Computed values

r²SCAN run on amorphous Ga-Zn mixed oxide with a molar Ga-to-Zn ratio of 5:1, O atom (bonded to 3 Ga; 3.46 Å from the defect) at an O vacancy holding one H (charge +1; as H on metal; the missing O was bonded to 3 Ga; nearest metals Ga at 1.8 Å, Ga at 2.2 Å, Ga at 2.4 Å, Ga at 3.3 Å and Ga at 3.5 Å) (remark: such values missed their lab check; a learned potential made the glass) finished: C_Q (e²qQ/h) of ¹⁷O = 5.32 MHz, asymmetry ηQ of the quadrupole coupling tensor = 0.28
ωB97X-D3(BJ) run on gaseous PdH2, name: palladium dihydride (remark: a species has a lower, rearranged form) finished: Hirshfeld atomic charge of Pd = 0.35 e, q_Hirshfeld per H atom = -0.18 e, Hirshfeld spin on Pd = 1.37, Hirshfeld spin population ρ_spin of each H = 0.31
r2SCAN+rVV10 run on non-crystalline Al2O3 with 7.2 surface OH groups per square nanometer, trimethoxy(phenyl)silane adsorbed, slab cell with a surface area of 2.22 nm² (remark: one patch of a glass that a learned potential made; the slab has a lower form) finished: shortest adsorbate–surface O–Al distance (O of the adsorbate, Al of the surface) = 2.03 Å, shortest adsorbate–surface O–H distance (O of the adsorbate, H of the surface) = 1.73 Å, Δd_max(Si–O)/d0 upon adsorption = 4 %, Bader charge of the adsorbate = 0.03 e
r2SCAN on r2SCAN+rVV10 geometries run on bare Cu(111), surface Cu atom (bonded to 9 Cu, and to N of the adsorbate; 0.1 Å above the adsorbate-free surface's top heavy atom; one of 3 alike) beside reacted FNO (split into F (on Cu) and NO (on Cu)), coverage 1.14 per nm² (remark: other products may be lower) finished: Q_Bader of Cu (ground state) = 0.16 e, Bader atomic charge q(Cu) in the core-hole final state, hole charge counted = 0.62 e, spread of the Cu 2p3/2 initial-state shifts across like atoms (highest minus lowest) = 0.06 eV
HSE06 ΔSCF on r2SCAN geometries run on rutile tin(IV) oxide (P4_2/mnm, no. 136), Al_Sn–F_O, charge 0, atom: F with 2 Sn at 2.17 Å, 1 Al at 2.25 Å and 5 O at 2.62 to 2.80 Å, part of the defect (remark: such values missed their lab check, which had only other elements) finished: ΔEB(F 1s) relative to F_O (q = +1) = -0.88 eV
ωB97X-D3(BJ) run on activated complex of the gas-phase reaction in which SiH4 silylates RuCl2(CO)3 to yield Ru(SiH3)Cl(CO)3 and HCl, singlet-state reaction finished: modulus of the imaginary frequency ω‡ = 851 cm⁻¹, length of the additional Ru-H bond between the two reactants = 1.75 Å, Mayer bond index of the additional Ru–H bond joining the two reactants = 0.29, sum of Hirshfeld atomic charges Σq over the fragment from reactant 1 = -0.02 e
RPBE ΔSCF on r2SCAN+rVV10 geometries run on bare Mo(110), C atom (bonded to 3 H and C; C-C 1.53 Å) of intact adsorbed ZnEt2, coverage 0.89 per nm² (remark: not checked against measurements; at best metastable, as a reacted form is lower; a charge-transfer final state, so the main line may lie higher) finished: ΔEB(C 1s) relative to C bonded to 3 H and C in ZnEt2(g), after adding the adsorbate-free surface's work function Φ = -1.45 eV
rev-vdW-DF2//r2SCAN+rVV10 run on clean (111) surface of Ir, reaction ZnEt* → Zn* + Et* (further dissociation; following ZnEt2 → ZnEt* + Et*; the grafted Zn is bonded to three Ir of the surface), lateral cell area of 1.02 nm² (remark: not checked against measurements) finished: forward activation energy = 0.36 eV, ΔE‡_rev = 0.27 eV
ωB97X-D3(BJ) run on gaseous RhClBr⁻, triplet, anion of: bromochlororhodium finished: harmonic normal-mode frequency no. 1 of 4 counted from the lowest = 65 cm⁻¹, harmonic normal-mode frequency no. 2 of 4 counted from the lowest = 66 cm⁻¹, harmonic normal-mode frequency no. 3 of 4 counted from the lowest = 207 cm⁻¹, harmonic normal-mode frequency no. 4 of 4 counted from the lowest = 317 cm⁻¹
PBEsol ΔSCF on HSE06 geometries run on Si(001) channel with Al-doped HfO2/SiO2 as gate dielectric, O atom (bonded to 2 Si at 1.63 to 1.65 Å with an angle of 147°; 1.6 Å from the defect's centre; 0.1 Å into the Si from the Si/SiO2 interface at the channel's upper face) at a Si dangling bond (backed by two Si and one O) (charge 0; spin moment 1 μB; 0.6 Å into the Si from the Si/SiO2 interface at the channel's upper face) in a stack (remark: atoms' shifts narrowly missed their lab check; one small model of the interface) finished: O 1s initial-state shift referenced to the same atom without the defect = 0.10 eV, core-hole screening contribution to the O 1s shift with respect to the same atom in the absence of the defect = -0.18 eV
r²SCAN run on WSi2 (I4/mmm), cleavage on the (001) plane, C11b structure, cut between atomic planes 1.32 Å apart, with Si outermost on both sides finished: energy per unit area to pull the two half-crystals rigidly apart by 1.4 Å = 4.149 J/m2, energy per unit area to pull the two half-crystals rigidly apart by 1.9 Å = 4.863 J/m2, energy per unit area to pull the two half-crystals rigidly apart by 2.6 Å = 5.229 J/m2, energy per unit area to pull the two half-crystals rigidly apart by 3.6 Å = 5.384 J/m2, decohesion energy for complete rigid separation = 5.436 J/m2
DD-RSH-CAM run on yttrium aluminum garnet (Y3Al5O12), Na_Y center finished: shortest Na–O bond length, q = +4 = 2.14 Å, distance of the Na atom from the lattice site, charge +4 = 0.54 Å, shortest Na–O bond length, q = +3 = 2.18 Å, distance of the Na atom from the lattice site, charge +3 = 0.52 Å, shortest Na–O bond length, q = +2 = 2.38 Å, distance of the Na atom from the lattice site, charge +2 = 0.22 Å
B3LYP-D4/C-PCM run on second transition state in the aqueous cleavage of the Si-O bond of Si(OH)3-OAl(OH)3⁻ (a cluster model of a silicate of Al) by HF, 3 further explicit waters, etchant at 1 mol/L, associative path; at this point: 2 H transfers finished: Si–O distance to the leaving group = 1.715 Å, modulus of the imaginary frequency ωi = 806 cm⁻¹
harmonic transition-state theory on rev-vdW-DF2 run on reaction Ti(N(CH3)2)2* → Ti(CH3NCH2)(N(CH3)2)* + H* on Al-terminated γ-TiAl(110) (remark: this method missed its lab check on barriers; the barrier may be too low, as DFT didn't follow the whole path) finished: log10 of the forward rate constant in s⁻¹ at 200 °C = 8.4, log10 of the forward rate constant in s⁻¹ at 300 °C = 9.1, log10 of the forward rate constant in s⁻¹ at 400 °C = 9.7, common logarithm of the rate constant of the back reaction in s⁻¹ per site, at 300 °C and unit coverages = 6.2
B2GP-PLYP-D3(BJ)//ωB97X-D3(BJ) run on the gas-phase dissociative electron attachment e⁻ + RuH3 → RuH2⁻ + H (remark: not checked against measurements) finished: thermochemical reaction threshold ΔE(0 K) = 1.47 eV
r²SCAN run on monoclinic ZrO2 (P21/c), Te on O's site, in its lowest form at each charge (remark: not checked against measurements) finished: relaxation volume (charge state +2, electron reservoir at the VBM) = 20.5 Å³, relaxation volume ΔV_rel of the +2 charge state, Fermi energy at the conduction band edge = 20.8 Å³, dE_f/dε_∥ ((001) biaxial strain, tension positive, charge state +2, EF = E_VBM) = -286 meV/%, dE_f/dε (uniaxial stress ∥ [100], tensile ε > 0, q = +2, EF = E_VBM) = -133 meV/%
r2SCAN on r2SCAN+rVV10 geometries run on bare Si(100), with buckled dimers (p(2×2)), surface Si atom (bonded to 3 Si, and to I of the adsorbate; 0.4 Å below the adsorbate-free surface's top heavy atom; one of 2 alike) beside reacted SiH2I2 (split into H2ISi (on Si) and I (on Si)), coverage 0.85 per nm² (remark: other products may be lower) finished: Q_Bader of Si (ground state) = 0.35 e, Bader atomic charge q(Si) in the core-hole final state, hole charge counted = -0.92 e, spread of the Si 2p3/2 initial-state shifts across like atoms (highest minus lowest) = 0.11 eV
B2GP-PLYP-D3(BJ)//ωB97X-D3(BJ) run on gaseous GaMe(OH2), name: aqua(methyl)gallium (remark: not checked against measurements) finished: vertical ionization energy = 7.24 eV, ionization energy (adiabatic) = 6.91 eV
r2SCAN-D4//ωB97X-D3(BJ) run on gas-phase fragmentation of P(SH) into atomic phosphorus and SH (remark: not checked against measurements; a ground state's spin is unsure) finished: bond cleavage energy at 0 K = 2.85 eV
HSE06 ΔSCF run on SiO2/Si3N4 stack, N atom (bonded to 1 H at 1.01 Å and 2 Si at 1.71 to 1.75 Å; 5.1 Å from the defect's centre; 2.9 Å into the amorphous Si3N4 from the interface) at an N vacancy (charge -1; 5.8 Å into the amorphous Si3N4 from the interface) in a stack (remark: atoms' shifts narrowly missed their lab check; one small model of the interface) finished: N 1s BE shift vs. the same atom without the defect = -0.17 eV
r²SCAN run on Al_Hf in the TiN(001)–m-HfO2(010)–TiN(001) capacitor stack with 3.7 surplus O per nm², in m-HfO2, 10.8 Å from the outermost atomic plane of the electrode at interface 2, coordinated by 7 O, 9.4×10¹³ cm⁻² (remark: one site in one model; not checked against measurements) finished: formation enthalpy at the electrode's Fermi energy, relative to fcc Al and hcp Hf metals = 2.62 eV
r2SCAN+rVV10 run on methylated amorphous SiO2 with 2.8 Si-CH3/nm² and 1.4 OH/nm² (model of SiOCH), reaction EtOH → OEt* + H* (by O-H scission, opening one of the surface's Si-O bonds; EtOH = ethanol), slab cell with a surface area of 1.45 nm² (remark: this method missed its lab check on barriers; one patch of a glass that a learned potential made; the slab may have a lower form) finished: reaction barrier from the adsorbed state = 0.91 eV, ΔE‡ relative to the separated reactants = 0.14 eV
r²SCAN run on elemental ruthenium (Fm-3m, no. 225), decohesion between adjacent (100) planes, cleaved between atomic layers spaced 1.89 Å apart (remark: r2SCAN probably overstates the clean faces' magnetism) finished: energy per unit area to pull the two half-crystals rigidly apart by 0.15 Å = 0.170 J/m2, energy per unit area to pull the two half-crystals rigidly apart by 0.3 Å = 0.601 J/m2, energy per unit area to pull the two half-crystals rigidly apart by 0.45 Å = 1.183 J/m2, energy per unit area to pull the two half-crystals rigidly apart by 0.6 Å = 1.826 J/m2, energy per unit area to pull the two half-crystals rigidly apart by 0.8 Å = 2.681 J/m2, energy per unit area to pull the two half-crystals rigidly apart by 1.05 Å = 3.654 J/m2
GGA-PBEsol run on β-Si3N4(0001) with 6.0 NH2 and 6.0 NH per nm², band of the rock of CH3 bonded to O (2 modes per cell) at the reacting site after the step N-H* + Hf(MeCp)2Me(OMe) → N-Hf(MeCp)2(OMe)* + CH4, 1.5 nm² cell (remark: not checked against measurements; the product may have lower forms) finished: surface-normal component of the infrared intensity per cell = 0.3 km/mol
HSE06 on r2SCAN geometries run on amorphous In-Zn oxide (In:Zn = 2:1), H atom (of a hydroxyl; nearest O at 0.982 and 1.80 Å; its O has Zn at 2.02 Å (which has 4 O), Zn at 2.13 Å (5 O), In at 2.24 Å (6 O)) at interstitial H (charge +1; as a hydroxyl; nearest metals Zn at 2.3 Å, In at 2.6 Å, In at 2.6 Å, Zn at 2.6 Å and In at 2.9 Å) (remark: such values missed their lab check, which had only other elements; a learned potential made the glass) finished: nuclear quadrupole coupling constant C_Q of ²H = 0.243 MHz, asymmetry ηQ of the quadrupole coupling tensor = 0.04
LC-ωPBE-D3(BJ)/SMD//B3LYP-D4 run on cleavage of the Si–Ge bond by aqueous NH2O⁻ in the Si(GeH3)(OH)2-GeH3 cluster model of SiGe, 3 added explicit waters, c(etchant) = 1 mol/L, along the associative path (remark: this method missed its lab check; ωB97M-V's barriers for Ge and SiGe are far above those from measured etch rates) finished: Gibbs free energy barrier at 25 °C (largest rise from the reactants or any preceding minimum) = 39.3 kJ mol⁻¹, decadic logarithm of the Eyring–Polanyi rate per bond in s⁻¹ at 25 °C with etchant at 1 mol dm⁻³ = 5.9
GGA-PBEsol run on rock salt Al0.75Sc0.25N with compensating vacancies on 4.17% of the cation sites and compensating vacancies on 4.17% of the N sites, 0 GPa, Al34Sc12N46 quasirandom supercell, single configuration finished: a-axis length = 4.185 Å
r2SCAN+rVV10 run on MoF6 at the OH-terminated 4H-SiC(0001) surface, one OH per topmost Si, adsorbed without dissociation, 1.02/nm² (remark: the gap nearly closes, so it's sensitive to the cell and method; an idealized termination) finished: surface deformation energy = 0.02 eV, adsorbate deformation energy = 0.01 eV, interaction energy of the strained adsorbate and surface in the distortion/interaction analysis = -0.37 eV, non-local dispersion part of the adsorption energy = -0.21 eV
r²SCAN run on amorphous multicomponent oxide with In, Ga and Zn cations in a mole ratio of 1:3:6, O atom (bonded to 1 Ga and 2 Zn; 3.14 Å from the defect) at an O vacancy (charge +2; the missing O was bonded to 1 Ga and 3 Zn; nearest metals Ga at 2.1 Å, Zn at 2.4 Å, Zn at 2.4 Å, Zn at 2.6 Å and Zn at 2.9 Å) (remark: such values missed their lab check; a learned potential made the glass; includes a lasting rearrangement of the glass) finished: C_Q (e²qQ/h) of ¹⁷O = 4.97 MHz, asymmetry ηQ of the quadrupole coupling tensor = 0.39
ωB97M-V//ωB97X-D3(BJ) run on RuCl(CO)(g) dissociating to RuCl(g) and CO(g) (remark: not checked against measurements; unsure, as CCSD(T) disagrees; a ground state's spin is unsure) finished: bond cleavage energy at 0 K = 1.54 eV
HSE06 on r2SCAN geometries run on amorphous multicomponent oxide with In, Ga and Zn cations in a mole ratio of 1:1:2, O atom (bonded to 1 In, 1 Ga and 2 Zn; 2.46 Å from the defect) at interstitial H (charge +1; as a hydroxyl; nearest metals Zn at 2.3 Å, In at 2.6 Å, In at 2.8 Å, Ga at 2.8 Å and Zn at 3.3 Å) (remark: such values missed their lab check; a learned potential made the glass) finished: C_Q (e²qQ/h) of ¹⁷O = -3.74 MHz
r2SCAN+rVV10 run on zinc blende Ga0.75Sc0.25N with Y on 8.33% of the cation sites, stress-free, one quasi-random Ga32Sc12Y4N48 cell (remark: not checked against measurements) finished: a-axis length = 4.645 Å